Calculated properties

Formula  System  Functional  Remark  Stable charge state q at EF = EV (amorphous Si3N4) [e]  Charge state of lowest formation energy at the conduction band minimum of amorphous Si3N4 [e]
N vacancy with added O near the interface of SiO2 on Si3N4  1.1 Å deep in a-SiO2, measured from interface 1  TASK  one site in one model; shallow levels aren't counted  1  -1